Computed values

HSE06 run on rhombohedral silver bismuth telluride (AgBiTe2) (space group R-3m) finished: calculated Eg^dir = 1.39 eV [lab value: AgBiTe2 (rocksalt (B1), Fm-3m): band gap = 0.3 eV]